Crystal	Symmetry	System	Theory	Remark	Result	experiment
6H-perovskite NaBa3Ru2O9	-	-	LDA	not the ground state; doubtful: the moment doesn't fit the electron count, so bands are partly filled on this k-mesh	largest spin moment on one atom 0.826 μB	-
rhombohedral Ca6CoNiTi2O12	#155	-	PBEsol	-	largest spin moment on one atom 2.467 μB; energy of mixing from Ca3NiTiO6 and Ca3CoTiO6 in the R-3c structure 0.587 meV/atom	-
tetragonal SrMnSbF	#129	-	PBE+U	-	largest spin moment on one atom 4.529 μB	-
monoclinic CdMnCl4	#12	2D sheet, layer count 2	r²SCAN	-	largest spin moment on one atom 4.433 μB	-
Na2ReI4Br2	-	sheet	PBEsol	-	largest spin moment on one atom 2.141 μB	-
Hf2ZrSn3N8	P1	neutral Sn vacancy (site 3 of 3), 28-atom cell	PBEsol	-	largest spin moment on one atom 0.582 μB	-
TiCrI6	R3	-	PBE+D3(BJ)	-	largest spin moment on one atom 3.070 μB	-
tetragonal CaCrF4	#140	-	PBEsol+U	-	largest spin moment on one atom 3.096 μB	-
orthorhombic MnNiF4	#65	-	r²SCAN	-	largest spin moment on one atom 4.150 μB	-
matteuccite (NaH3SO5)	-	nitrogen replacing oxygen (site 5 of 5), doped with 10% nitrogen	PBEsol	doubtful	largest spin moment on one atom 0.263 μB	-
Sc3InAlN5	R3m	Hg substituting for Al, 1 in 4	r²SCAN	-	largest spin moment on one atom 0.121 μB	-
monoclinic CuCrOS	#6	-	PBEsol	-	largest spin moment on one atom 2.709 μB	-
chalcopyrite ZnSnP2	-	neutral phosphorus vacancy defect, cell size N_atoms = 32	r²SCAN	-	largest spin moment on one atom 0.086 μB	-
cubic Mn3AlC	#221	-	PBE	-	largest spin moment on one atom 1.306 μB	ordered moment 1.25 μB (perovskite type, for Mn)
rhombohedral AsFeO3	#160	-	PBEsol+U	-	largest spin moment on one atom 4.102 μB	-
tetragonal scheelite BiVO4	I41/a	Cl substituting for O, 6.25% Cl	r2SCAN+rVV10	doubtful: differences from other cells or methods may come from unequal k-meshes, smearings or other settings	largest spin moment on one atom 0.685 μB	-